First-principles data

Compound & Symmetry & Case & Functional & E$_{f}$ [eV per atom] & measured \\
\hline
Sb$_{2}$O$_{2}$S & #139 & - & DFT-r2SCAN & -0.88 & - \\
In$_{3}$KS$_{4}$ & #166 & - & DFT-r2SCAN & -0.87 & - \\
AlZn$_{2}$CuTe$_{4}$ & #121 & - & r²SCAN+rVV10 & -0.47 & - \\
CrKSe$_{2}$ & #166 & - & DFT-PBE & -0.83 & - \\
CaBe2GeSi & I4mm & no spin & DFT-r2SCAN & -0.27 & - \\
Zr6Ag5 & I4/mmm & - & DFT-r2SCAN & -0.08 & - \\
LiAcZrO4 & P4/nmm & - & DFT-PBEsol & -3.16 & - \\
WNiSi & Cmcm & - & DFT-r2SCAN & -0.42 & - \\
cubic Laves phase LuAl2 & Fd-3m & - & DFT-r2SCAN & -0.54 & - \\
Sn$_{2}$NiZr$_{6}$ & #189 & - & DFT-r2SCAN & -0.48 & - \\
TlRbTe$_{2}$ & #140 & - & HSEsol & -0.62 & - \\
MnZnN$_{2}$ & #122 & - & DFT-r2SCAN & -0.23 & - \\
PtGdSi$_{2}$ & #63 & - & DFT-r2SCAN & -1.03 & - \\
FeMgGe & #129 & no spin & DFT-r2SCAN & 0.01 & - \\
TlBr & #216 & - & DFT-PBE & -0.81 & TlBr (Pm-3m): formation enthalpy = -172 kJ/mol (298 K) \\
Tl2MnI4 & Cmmm & - & r²SCAN+U+rVV10 & -0.71 & - \\